r²SCAN+rVV10 predicts that a (110)-oriented surface of tetragonal MgCu2GeTe4 (space group No. 121) (top layer MgGeTe2, then Te) has a workfunction of 5.21 eV.